Simulation summary

compound  case  theory  remark  removal energy at the easiest site found, with any ligands taken from the surface [eV]
H-terminated Ge(111) (one H per top Ge atom) with 7.2 H per nm² replaced by Cl  removal of one surface atom as GeCl(g), A = 1.25 nm² per surface cell  RPBE//r2SCAN+rVV10  not checked against measurements; an upper bound  2.72
α-quartz SiO2(10-10) with 7.6 vicinal silanols per nm², after replacing 7.6 OH per nm² by F  removal of one surface atom as SiF4(g), A = 1.31 nm² per surface cell  rev-vdW-DF2//r2SCAN+rVV10  not checked against measurements; an upper bound  8.20